Fe3Ir4 [C2/m, no. 12] by r2SCAN -> incompressibility 260 GPa
PtSiSb [Pbca] by G₀W₀@HSE06 with spin-orbit coupling -> E_inv (G0W0, negative for inverted bands) 0.61 eV, G0W0 class margin 0.61 eV
ScHf4NbSi4 [Pm], (201) surface by r2SCAN -> surface energy γ 2.24 J/m²
TlBiSe2 [R-3m, no. 166] by AFQMC on cohesion (against r2SCAN+rVV10) -> ΔE_coh (AFQMC − DFT) -0.03 eV per atom
AgFe2AlTe4(213) slab [I-42m, no. 121] by r2SCAN+rVV10 (remark: may be polar) -> surface energy γ 0.49 J/m²
BaCaSn2O6 [P4/mmm, no. 123] by r2SCAN -> calculated density 6.27 g/cm3, formation energy ΔE_cp relative to the most competing phases 88 meV atom⁻¹, cohesive energy 5.13 eV per atom
ScAsO3 [Pnma] by r2SCAN, harmonic -> lowest optical phonon frequency ω_opt(Γ) in r2SCAN (< 0 if imaginary) 101 1/cm, ω_max(Γ) (r2SCAN, no LO-TO splitting) 675 1/cm, lowest phonon frequency at cell-doubling wave vectors from r2SCAN (negative values denote imaginary modes) 77 1/cm, softest unstable phonon frequency calculated with the r2SCAN functional (negative, or 0 if there is none) 0 1/cm, highest frequency in the r²SCAN phonon dispersion 763 1/cm, average phonon frequency ⟨ω⟩ calculated with r2SCAN 338 1/cm
Mn5CuGa4 [P4/mmm, no. 123] by r2SCAN -> magnetic moment 0.42 μB/atom